DFT results

orthorhombic Ni$_2$BiSbO$_8$ [Imm2] by HISS (remark: doubtful: it includes the strain energy of another functional's geometry) -> energy of mixing ΔE$_{mix}$ (reference states: NiBiO$_4$ and NiSbO$_4$, both in space group I41md) 4.875 meV per atom